Crystal & Space group & Theory & Calculated E$_{gap}$ [eV] & experimental value \\
\hline
defect chalcopyrite zinc gallium selenide & - & LDA & 1.4 & band gap 2.2 eV (defect chalcopyrite, 298 K, approximate) \\
Ti$_2$VC$_3$ & No. 164 & HSE06 & 0.0 & - \\